Formula & Case & Method & Remark & Dissociation energy at 0 K [eV] \\
\hline
gas-phase dissociation MgEt(NH2)⁻ → Mg(NH2) + C2H5⁻ & - & ωB97M-V//ωB97X-D3(BJ) & not checked against measurements & 2.80 \\
the gas-phase dissociation TiOCl2⁺ → TiCl2 + O⁺ & - & ωB97M-V//ωB97X-D3(BJ) & not checked against measurements & 8.94 \\
gas-phase reaction AuF2⁻ → AuF + F⁻ & - & ωB97M-V//ωB97X-D3(BJ) & not checked against measurements; includes a large, rough spin-orbit shift & 3.87 \\
the gas-phase dissociation TaF5(OMe2)⁺ (in loosely held pieces) → TaF4(OMe2) + F⁺ & - & ωB97M-V//ωB97X-D3(BJ) & not checked against measurements & 13.16 \\
the gas-phase dissociation CH2FCF3⁺ → CF3CHF + H⁺ & parent molecule: 1,1,1,2-tetrafluoroethane & ωB97M-V//ωB97X-D3(BJ) & not checked against measurements & 5.83 \\
gas-phase dissociation CFCl2Br⁺ (in loosely held pieces) → CCl2Br + F⁺ & - & ωB97M-V//ωB97X-D3(BJ) & not checked against measurements & 11.60 \\
formation of the MnH(CO)3⁻ product ion from gas-phase MnH(CO)4⁻ by CO loss & - & ωB97M-V//ωB97X-D3(BJ) & not checked against measurements; the double hybrid and the other functionals disagree; far from the other functionals; spin-contaminated & 1.83 \\
gas-phase dissociation ZrCl2(NMe2)2⁻ → ZrCl(NMe2)2⁻ + Cl & - & ωB97M-V//ωB97X-D3(BJ) & not checked against measurements & 5.39 \\
gas-phase dissociation Zr(OiPr)2⁺ → Zr(OiPr) + OiPr⁺ (rearranged) & - & ωB97M-V//ωB97X-D3(BJ) & not checked against measurements & 4.92 \\
gas-phase dissociation SnMe3(SiCl3)⁻ → SnMe3⁻ + SiCl3 & - & ωB97M-V//ωB97X-D3(BJ) & not checked against measurements & 2.03 \\
gas-phase reaction CF3COF⁻ → CF2CFO + F⁻ & parent molecule: trifluoroacetyl fluoride & ωB97M-V//ωB97X-D3(BJ) & not checked against measurements & 2.10 \\
gas-phase dissociation EtCOOH⁺ → CH2C(O)OH + CH3⁺ & parent molecule: propionic acid & ωB97M-V//ωB97X-D3(BJ) & not checked against measurements & 3.18 \\
gas-phase reaction RuHF3⁻ → RuHF2 + F⁻ & - & ωB97M-V//ωB97X-D3(BJ) & not checked against measurements & 3.01 \\
Mg(NH2)2⁺ → NH2⁺ + Mg(NH2) (gas phase) & - & ωB97M-V//ωB97X-D3(BJ) & not checked against measurements & 6.23 \\
the gas-phase dissociation Hf(O)H⁺ (rearranged) → HfO⁺ + H & - & ωB97M-V//ωB97X-D3(BJ) & not checked against measurements & 2.84 \\
breakup of the free negative ion MgBr2⁻ into MgBr⁻ and Br fragments & - & ωB97M-V//ωB97X-D3(BJ) & not checked against measurements & 3.46 \\
gas-phase dissociation GeCl3(acac)⁺ (rearranged) → GeCl2(acac)⁺ + Cl & acac: acetylacetonato & ωB97M-V//ωB97X-D3(BJ) & not checked against measurements & 0.46 \\
loss of a neutral Ga atom from gaseous GaS⁺ to give S⁺ & - & ωB97M-V//ωB97X-D3(BJ) & not checked against measurements & 5.05 \\
gas-phase dissociation Ta(iPr)Cl4⁻ → TaCl4⁻ + iPr & - & ωB97M-V//ωB97X-D3(BJ) & not checked against measurements; a ground state's spin is unsure & 2.38 \\
the gas-phase dissociation Co(allyl)(CO)⁻ → Co(CO) + allyl⁻ & - & ωB97M-V//ωB97X-D3(BJ) & not checked against measurements; spin-contaminated & 3.14 \\
fragmentation pathway [ReO3]⁺ → ReO2 + [O]⁺ (gas phase) & - & ωB97M-V//ωB97X-D3(BJ) & not checked against measurements & 9.41 \\
gas-phase dissociation NO3⁺ (in loosely held pieces) → NO2 + O⁺ & parent molecule: the neutral radical of the nitrato ligand & ωB97M-V//ωB97X-D3(BJ) & not checked against measurements; unsure, as CCSD(T) disagrees & 4.35 \\
gas-phase dissociation AlMe3(NH3)⁺ → AlMe2(NH3) + CH3⁺ & - & ωB97M-V//ωB97X-D3(BJ) & not checked against measurements & 5.53 \\
gas-phase dissociation iPrNH2⁺ → CH3CHNH2 + CH3⁺ & parent molecule: isopropylamine & ωB97M-V//ωB97X-D3(BJ) & not checked against measurements & 4.59 \\